Relaxed structures from a DFT study of interstitial F at the coincidence interface of B20 CoSi(001) with Ta-terminated WC-type TaN(0001)

They can include metastable forms and reference structures, such as a clean host or a free molecule. Learned potentials proposed many of the starting structures, and made any amorphous part.

A slab (Co80FN63Si80Ta84, net moment 0.9 μB), relaxed in r2SCAN with the first 74 atoms held:
308
Lattice="8.7644 0 0 -4.3822 17.5288 0 0 0 33.45" pbc="T T F"
N 7.292 2.448 13.733
N 1.429 2.474 13.706
N 4.379 2.505 13.719
N -0.018 4.941 13.67
N 2.913 4.954 13.697
N 5.825 4.983 13.695
N -1.473 7.415 13.727
N 1.437 7.44 13.696
N 0.001 9.927 13.716
N 5.828 0.007 13.765
N 4.38 7.473 13.751
N 2.921 9.933 13.775
N 5.842 9.959 13.778
N -1.463 12.439 13.833
N 1.44 12.474 13.785
N 0.008 15.025 13.794
N -1.473 17.503 13.765
N 4.363 17.49 13.776
N 4.381 12.469 13.867
N -2.93 14.991 13.857
N 2.909 14.967 13.851
Ta 2.89 1.722 15.095
Ta 7.297 4.138 15.067
Ta 2.886 6.648 15.109
Ta -1.422 9.074 15.103
Ta 0.023 1.628 15.238
Ta 1.437 4.118 15.25
Ta 4.364 4.226 15.189
Ta 0.008 6.552 15.202
Ta 2.894 11.606 15.223
Ta -1.439 14.159 15.224
Ta -0.01 16.723 15.237
Ta 2.881 16.682 15.194
Ta 5.803 1.726 15.277
Ta 5.821 6.644 15.283
Ta 1.441 9.048 15.258
Ta 4.381 9.159 15.267
Ta 0.008 11.543 15.253
Ta 1.414 14.095 15.29
Ta 5.857 11.592 15.386
Ta 4.412 14.145 15.418
Ta -2.922 16.674 15.365
Co 3.571 2.941 17.19
Co 7.95 3.071 17.195
Co 3.635 7.631 17.232
Co -0.873 7.708 17.216
Si 7.155 0.812 17.318
Si 2.756 5.24 17.264
Si 7.116 5.425 17.272
Si 2.671 0.666 17.35
Si 2.774 9.882 17.358
Si -1.777 9.964 17.398
Co 3.743 12.031 17.443
Co -0.918 12.128 17.419
Co -0.904 16.055 17.429
Co 3.705 16.214 17.409
Si 2.769 14.113 17.507
Si 1.381 12.011 17.594
Si -1.949 14.087 17.613
Si 1.373 16.198 17.593
Si 1.377 7.549 17.685
Si 1.378 2.992 17.815
Si 5.741 3.105 17.772
Co 0.522 5.383 17.993
Co 4.878 5.384 18.036
Si 5.742 7.591 17.963
Co 0.504 9.844 18.002
Co 4.888 0.867 18.053
Co 0.491 0.895 18.177
Co 0.541 14.1 18.211
Si -3.023 16.18 18.212
Co 4.858 9.792 18.264
Si 5.747 11.91 18.281
Co 4.791 14.097 18.467
Ta -0.011 1.605 6.521
Ta 2.911 1.606 6.519
Ta 5.832 1.606 6.52
Ta 1.45 4.12 6.5
Ta 4.372 4.12 6.501
Ta 7.293 4.12 6.5
Ta -0.01 6.638 6.503
Ta 2.912 6.638 6.505
Ta 5.832 6.639 6.506
Ta 1.452 9.15 6.526
Ta -1.471 9.15 6.527
Ta 4.373 9.15 6.531
Ta -0.01 16.633 6.549
Ta -0.009 11.65 6.553
Ta 2.914 11.65 6.557
Ta 5.833 11.65 6.559
Ta -1.471 14.141 6.567
Ta 1.452 14.141 6.565
Ta 4.373 14.141 6.571
Ta -2.932 16.632 6.553
Ta 2.912 16.632 6.551
N 1.449 2.449 7.983
N 4.372 2.449 7.983
N 7.293 2.448 7.983
N -0.011 4.961 7.968
N 2.911 4.962 7.969
N 5.832 4.963 7.97
N -1.471 7.473 7.981
N 1.451 7.473 7.981
N 4.373 7.474 7.984
N -0.009 9.979 8.008
N 2.914 9.98 8.012
N 5.833 9.98 8.014
N -1.471 12.477 8.037
N 1.453 12.477 8.035
N 4.374 12.478 8.041
N -2.932 14.971 8.042
N -0.01 14.971 8.037
N 2.914 14.971 8.04
N -1.472 17.47 8.013
N 1.451 17.47 8.013
N 4.372 17.469 8.016
Ta -0.011 1.618 9.41
Ta 2.91 1.619 9.406
Ta 5.832 1.619 9.409
Ta 1.45 4.126 9.386
Ta 4.371 4.127 9.386
Ta 7.293 4.126 9.384
Ta -0.01 6.635 9.389
Ta 2.912 6.636 9.391
Ta 5.832 6.636 9.394
Ta -1.47 9.142 9.415
Ta 1.452 9.142 9.416
Ta 4.373 9.143 9.423
Ta -0.009 11.644 9.446
Ta -2.932 16.642 9.449
Ta -0.01 16.644 9.441
Ta 2.912 16.643 9.445
Ta 2.914 11.645 9.453
Ta 5.834 11.645 9.458
Ta -1.471 14.144 9.465
Ta 1.452 14.144 9.461
Ta 4.374 14.143 9.473
N 7.291 2.449 10.849
N 1.445 2.458 10.848
N 4.374 2.459 10.848
N -0.008 4.959 10.83
N 2.909 4.96 10.833
N 5.829 4.967 10.833
N -1.474 7.462 10.847
N 1.449 7.468 10.844
N 4.375 7.471 10.854
N -0.005 9.97 10.874
N 2.915 9.971 10.885
N 5.831 9.977 10.888
N -1.473 12.474 10.918
N 1.453 12.477 10.909
N 4.378 12.478 10.93
N -2.933 14.976 10.931
N -0.009 14.978 10.913
N 2.916 14.972 10.923
N -1.475 17.475 10.885
N 1.45 17.483 10.885
N 4.374 17.475 10.892
Ta -0.015 1.62 12.31
Ta 2.909 1.627 12.287
Ta 5.83 1.631 12.315
Ta 1.448 4.129 12.283
Ta 4.371 4.137 12.278
Ta 7.288 4.126 12.259
Ta -0.012 6.624 12.279
Ta 2.912 6.63 12.274
Ta 5.829 6.634 12.3
Ta -1.472 9.127 12.297
Ta 1.456 9.131 12.315
Ta 4.377 9.137 12.333
Ta -0.007 11.636 12.345
Ta 2.91 16.648 12.345
Ta -0.01 16.66 12.341
Ta 2.917 11.637 12.357
Ta 5.835 11.64 12.387
Ta -1.467 14.144 12.376
Ta 1.453 14.145 12.37
Ta 4.375 14.142 12.411
Ta -2.934 16.648 12.371
Co 2.656 4.357 19.346
Co 7.029 4.381 19.319
Si 3.553 2.198 19.435
Si 7.912 2.227 19.43
Si 3.536 6.642 19.415
Si -0.824 6.659 19.399
Co -1.702 8.828 19.435
Co 2.613 8.781 19.386
Co 2.62 17.487 19.426
Si -0.799 11.05 19.543
Co -1.684 17.503 19.515
Si 3.516 11.028 19.585
Co 2.608 13.114 19.561
Si -0.813 15.349 19.623
Si 3.488 15.405 19.643
Co -1.706 13.163 19.661
Si 0.517 4.42 20.171
Si 4.904 4.429 20.19
Si 0.512 8.828 20.221
Si 0.512 0.043 20.334
Si 4.908 0.025 20.286
Co 1.41 2.176 20.32
Co 5.785 2.166 20.291
Co 1.4 6.558 20.291
Co 5.797 6.574 20.282
Si 4.91 8.816 20.312
Co 1.4 10.928 20.442
Si 0.52 13.177 20.378
Co 5.796 10.95 20.459
Si 4.897 13.181 20.497
Co -2.976 15.335 20.507
Co 1.391 15.303 20.479
Co 3.606 3.117 21.572
Co 7.965 3.12 21.558
Si 2.716 5.242 21.613
Si 7.097 5.25 21.607
Co -0.775 7.486 21.578
Co 3.588 7.479 21.585
Si 2.714 0.882 21.697
Si 7.08 0.881 21.684
Si -1.643 9.625 21.713
Si 2.713 9.602 21.717
Co -0.767 11.863 21.745
Co 3.555 11.852 21.737
Co -0.773 16.271 21.726
Co 3.568 16.282 21.718
Si -1.664 14.021 21.819
Si 2.701 14.007 21.805
Si 1.338 3.065 22.442
Si 5.728 3.065 22.445
Co 0.47 5.298 22.484
Co 4.857 5.296 22.492
Si 1.354 7.432 22.458
Si 5.737 7.426 22.462
Co 0.463 0.926 22.558
Co 4.856 0.929 22.558
Co 0.475 9.666 22.591
Co 4.853 9.662 22.589
Si 1.343 11.796 22.608
Si 5.73 11.802 22.595
Si -3.058 16.217 22.579
Si 1.339 16.222 22.572
Co 0.475 14.062 22.663
Co 4.838 14.051 22.67
Co 2.655 4.367 23.77
Co 7.041 4.372 23.771
Co -1.719 8.727 23.827
Co 2.652 0.005 23.854
Co 7.036 0.01 23.866
Si 3.545 2.249 23.873
Si 7.924 2.247 23.873
Si -0.826 6.597 23.868
Si 3.554 6.595 23.859
Co 2.663 8.729 23.85
Co -1.73 13.129 23.921
Co 2.624 13.126 23.939
Si -0.826 10.973 23.98
Si 3.538 10.972 23.981
Si -0.85 15.39 23.972
Si 3.538 15.388 23.977
Si 0.52 0.069 24.74
Si 4.903 0.08 24.737
Co 1.411 2.213 24.698
Co 5.794 2.218 24.703
Si 0.531 4.427 24.664
Si 4.917 4.434 24.67
Co 1.417 6.562 24.686
Co 5.806 6.569 24.695
Si 0.543 8.786 24.718
Si 4.93 8.792 24.727
Co 5.799 10.945 24.784
Si 0.497 13.215 24.79
Si 4.905 13.186 24.803
Co -2.979 15.36 24.791
Co 1.411 15.361 24.784
Co 1.404 10.96 24.889
Co 3.554 3.149 25.969
Co 7.934 3.147 25.969
Co -0.816 7.502 25.989
Co 3.575 7.464 25.978
Co -0.837 16.317 26.043
Co -0.817 11.878 26.075
Co 3.55 11.893 26.079
Co 3.542 16.309 26.057
Si 2.676 5.264 26.248
Si 7.058 5.274 26.248
Si 2.722 9.573 26.194
Si 2.673 0.935 26.28
Si 7.056 0.934 26.277
Si -1.703 9.634 26.31
Si -1.709 14.049 26.337
Si 2.675 14.073 26.361
Co 0.486 5.311 26.806
Co 4.876 5.328 26.815
Co 0.487 0.984 26.852
Co 4.869 0.995 26.851
Si 1.313 3.136 26.86
Si 5.698 3.146 26.864
Si 1.343 7.428 26.874
Si 5.708 7.479 26.885
Co 0.494 9.602 26.923
Co 4.876 9.687 26.887
Co 4.872 14.119 26.915
Co 0.467 14.16 26.888
Si -3.071 16.309 26.927
Si 1.306 16.326 26.926
Si 5.696 11.88 26.951
Si 1.338 12.042 26.989
F 1.372 11.239 28.435
